DFT results

| compound | space group | method | result |
|---|---|---|---|
| NaLiReCl6 | P-31c | HSE06 | theoretical E_gap 3.04 eV |
| GaPtBiO6 | P-31c, No. 163 | HSE06 | theoretical E_gap 0.10 eV |
| C8H14N2O5 | Cc, No. 9 | r2SCAN+rVV10 shifted to the HSE06 gap | refractive index at 589 nm for light polarized along b 1.59; refractive index at 589 nm nearly normal to the bc plane 1.59; n at 589 nm along the indicatrix axis 10° from the crystallographic c axis 1.62 |
| Bi4RhNi2 | C2/m, No. 12 | r2SCAN | worst-axis ρ0λ 26.1 ×10⁻¹⁶ Ω m² |